Simulation summary

Task: estimate the EAM (force field) result for TaW6 (space group R-3m, rhombohedral).
Answer: cell volume per atom 16.1 A^3/atom

Task: estimate the HSE06 result for CaHfIr2Zr (space group I-4m2, tetragonal).
Answer: cell volume per atom 22.2 A^3/atom

Q: What does PET-OMat-S+D3(BJ) (machine-learned potential) give for MoS2Se6W3 (space group P3m1, trigonal) (-0.75% (0001) biaxial strain)?
A: The cell volume per atom is 19.1 A^3/atom.

Task: estimate the HSE06 result for GaLa4Zn3 (space group R-3m, rhombohedral).
Answer: cell volume per atom 27.0 A^3/atom

Task: estimate the PBEsol result for Rb2ZrCl2Br4 (space group C2/m).
Answer: cell volume per atom 31.6 A^3/atom

Task: estimate the optB88-vdW result for ordered HgS0.75Se0.25 (space group I4/mmm, tetragonal).
Answer: cell volume per atom 22.7 A^3/atom

Q: What does MACE-MPA-0 (machine-learned potential) give for GaHNa (space group R-3m, rhombohedral)?
A: The cell volume per atom is 17.2 A^3/atom.

Task: estimate the OFR2 result for BaSc2HfO6 (space group R3).
Answer: cell volume per atom 13.2 A^3/atom